Calculated properties

clean Mo(110) surface, surface Mo atom (bonded to 10 Mo, and to Si of the adsorbate; 0.1 Å above the adsorbate-free surface's top heavy atom) beside the adsorbed product of the step SiH2* → SiH* + H* (earlier: SiH4 dissociates at its bond to H, then the fragment gives H to the face), adsorbed at an areal density of 0.89/nm²; r2SCAN ΔSCF on r2SCAN+rVV10 geometries (remark: its lab check passed, but had no case like this; the product may have lower forms); Mo 3d5/2 XPS peak position on a Fermi-referenced binding-energy scale calibrated with one measured line 227.78 eV; Mo 3d5/2 core-level shift with respect to the substrate line -0.11 eV; initial-state contribution to the Mo 3d5/2 core-level shift relative to the substrate peak 0.02 eV; core-hole screening contribution to the Mo 3d5/2 BE shift relative to the substrate signal -0.13 eV